Simulation summary

formula & symmetry & functional & result \\
\hline
α-GaGeTe & - & DFT-PBEsol & volume per atom 27.6 Å^3/atom \\
InTeCl & Pnnm & r²SCAN+rVV10 & crystal density 4.83 g/cm³; E$_{hull}$ (compound itself excluded from the hull) 1 meV atom⁻¹; cohesive energy 3.03 eV per atom \\